Compound & Space group & Theory & Remark & Formation energy from the elements [eV per atom] \\
\hline
trigonal SrZrV₂O₈ & P3̄m1 & r²SCAN & - & -3.05 \\
monoclinic SnGeSi₈C₂ & Cm & r2SCAN+SOC & doubtful: it relaxed to a cell whose proportions differ from the given one's by over 8% & 0.38 \\